First-principles data

Compound & System & Functional & Remark & Result \\
\hline
a bilayer of GaSe-type Ga2SeTe (Te-Ga-Ga-Se from the bottom) on ZrSe2 sliding from AbC AbbA to AbC BccB stacking & sites lettered from the bottom, anions in capitals, strained to a common lattice & r²SCAN+rVV10 & not checked against measurements; rough, as the gap is nearly or fully closed; the shear stress is rough & peak interlayer shear stress (out of AbC AbbA stacking) 354 MPa \\
bilayer of SnSSe (Se-Sn-S from the bottom) on GaSe sliding from AbbA BcA to AbbA CaB stacking & stacking sequence read from the bottom up, capital letters denote anions, lattice-matched by strain & r²SCAN+rVV10 & not checked against measurements; the shear stress is rough & peak interlayer shear stress (out of AbbA BcA stacking) 285 MPa \\
a bilayer of MoSSe (Se-Mo-S from the bottom) on MoSSe (S-Mo-Se from the bottom) sliding from AbA BcB to AbA CaC stacking & under a vertical pressure of 1 GPa, sites lettered from the bottom, anions in capitals & r²SCAN+rVV10 & not checked against measurements & peak shear stress between the layers 560 MPa; C11 component of the monolayer's 2D stiffness tensor 132.2 N/m; C12 component of the monolayer's 2D stiffness tensor 31.5 N/m \\